DFT results

Task: estimate the r²SCAN+rVV10 result for antipolar orthorhombic (Pbca) HfO2 with Ba on 3.12% of the cation sites and compensating vacancies on 1.56% of the O sites (clamped to the polar phase's (111) plane at 0% biaxial strain, in its own lowest orientation, one quasi-random Hf31BaO63 cell).
Answer: effective coordination of Ba atoms 7.3, average bond length l_av of Ba 2.617 Å, effective coordination of Hf atoms 6.7, average bond length l_av of Hf 2.132 Å, effective coordination of O atoms 3.3 and average bond length l_av of O 2.131 Å

Task: estimate the r²SCAN+rVV10 result for ZrO2 (polar orthorhombic Pca2₁) doped with Ba on 3.12% of the cation sublattice and charge-balanced by vacancies on 1.56% of O sites (film orientation (001), +3% biaxial strain, Zr31BaO63 simulation cell, one quasi-random structure).
Answer: effective coordination of Ba atoms 7.0, average bond length l_av of Ba 2.629 Å, effective coordination of Zr atoms 6.2, average bond length l_av of Zr 2.150 Å, effective coordination of O atoms 3.1 and average bond length l_av of O 2.152 Å